Relaxed structures from a DFT study of the aqueous cleavage of the Ge-Si bond of GeH2(SiH3)-SiH3 (a cluster model of SiGe) by HF; 2 further explicit waters

They can include metastable forms and fragments. Learned potentials proposed many of the starting structures.

The reactants' complex (1 F, 1 Ge, 13 H, 2 O and 2 Si atoms, singlet), relaxed in B3LYP-D4 in a continuum of water:
19
pbc="F F F"
Si -1.922 -0.537 0.5
Ge 0.21 -1.096 1.428
Si 1.499 -2.468 -0.046
F -1.837 3.536 0.083
O 0.428 2.605 0.046
O 0.777 1.063 -2.149
H -2.615 0.481 1.331
H -2.769 -1.758 0.442
H -1.774 -0.006 -0.879
H -0.006 -1.845 2.763
H 1.009 0.186 1.756
H 0.726 -3.678 -0.428
H 2.766 -2.9 0.6
H 1.836 -1.716 -1.284
H 1.466 0.391 -2.022
H 0.595 2.047 0.823
H -0.921 3.137 0.072
H 0.567 2.011 -0.74
H -0.034 0.549 -2.294

The products' complex (1 F, 1 Ge, 13 H, 2 O and 2 Si atoms, singlet), relaxed in B3LYP-D4 in a continuum of water:
19
pbc="F F F"
Si 1.093 0.731 1.564
Ge -0.911 -0.566 1.62
Si -1.477 1.877 -1.726
F -2.121 0.647 2.341
O 0.615 -2.333 0.623
O 1.368 -1.599 -1.911
H 0.839 2.089 2.108
H 2.133 0.063 2.388
H 1.579 0.846 0.168
H -1.046 -1.674 2.672
H -1.63 -0.855 0.295
H -0.491 0.894 -2.237
H -1.121 2.252 -0.336
H -2.832 1.274 -1.745
H -1.456 3.086 -2.586
H 1.409 -2.549 1.134
H 0.94 -2.084 -0.278
H 0.828 -0.827 -2.148
H 2.281 -1.273 -1.945
